Computed values

According to r2SCAN molecular dynamics, the recoil ejection of MoBr from the surface of clean Mo(110) surface after addition of 3.6 Br/nm² (MoBr kicked as a unit along the outward surface normal, shared ligands included, bound by 10 Mo-Mo and 2 Br-Mo bonds, Mo 2.07 Å below the topmost atom, 0.84 nm² supercell, T = 0 K, one 9.744 eV recoil trajectory) has a normal component of the MoBr kinetic energy after 16.39 fs of 8.65 eV, a normal component of the MoBr kinetic energy after 34.19 fs of 6.86 eV, a normal component of the MoBr kinetic energy after 53.6 fs of 5.26 eV, a normal component of the MoBr kinetic energy after 75.13 fs of 4.08 eV, a normal component of the MoBr kinetic energy after 99.18 fs of 3.01 eV and a normal component of the MoBr kinetic energy after 130.12 fs of 1.95 eV.